DFT results

bare Rh(111) slab, reaction [C6H6N]* + MoO2Cl2 → Cl* + [C6H6N]MoO2Cl at a full inhibitor layer of aniline (bound by aniline → C6H6N* + ½ H2; 3.0 per nm²), 0.99 nm² cell; r²SCAN+rVV10 (remark: an unconfirmed saddle; r2SCAN+rVV10's magnetism here may be an artefact); reacting Mo-N distance at the transition state: 3.07 Å; reacting Mo-Cl distance at the transition state: 4.07 Å; reacting Cl-Rh distance at the transition state: 2.59 Å; reacting N-Rh distance at the transition state: 2.04 Å
bare W(110), reaction Mo(NtBu)2(NMe2)2 → Mo(NtBu)2(NMe2)* + NMe2* (Mo(NtBu)2(NMe2)2 = bis(tert-butylimido)bis(dimethylamido)molybdenum) at a full inhibitor layer of aniline (bound by aniline → C6H6N* + ½ H2; 2.7 per nm²), less one molecule per cell,, 1.48 nm² cell; r²SCAN+rVV10 (remark: an unconfirmed saddle); reacting Mo-N distance at the transition state: 2.86 Å; reacting Mo-W distance at the transition state: 3.82 Å; reacting N-W distance at the transition state: 2.19 Å
TiN (100), bare, reaction [C4H4N]* + Mo(CO)6 → [C4H4N]Mo(CO)5* + CO at a full inhibitor layer of pyrrole (bound by pyrrole → C4H4N* + ½ H2; 3.9 per nm²), 1.78 nm² cell; r²SCAN+rVV10 (remark: an unconfirmed saddle); reacting Mo-N distance at the transition state: 2.88 Å; reacting Mo-C distance at the transition state: 3.00 Å
hydroxylated hexagonal La2O3(0001) (10.0 OH/nm²), reaction [C6H6N]* + MoCl5 → Cl* + [C6H6N]MoCl4 at a full inhibitor layer of aniline (bound by aniline + OH* → C6H6N* + H2O; 3.3 per nm²), less one molecule per cell,, 1.20 nm² cell; r²SCAN+rVV10 (remark: the slab has a lower form; the surface has many forms, and lower ones may exist); reacting Mo-N distance at the transition state: 3.11 Å; reacting Cl-La distance at the transition state: 3.49 Å; reacting Mo-Cl distance at the transition state: 2.46 Å; reacting N-La distance at the transition state: 2.72 Å
F-terminated amorphous Al2O3 (7.2 F nm⁻²), reaction [C6H7N]* + MoCl5 → [C6H7N]·MoCl5 at a full inhibitor layer of aniline (bound by aniline → aniline*; 0.9 per nm²), 1.11 nm² cell; r²SCAN+rVV10 (remark: one patch of a glass that a learned potential made; the slab has a lower form); reacting Mo-N distance at the transition state: 2.76 Å; reacting N-Al distance at the transition state: 2.65 Å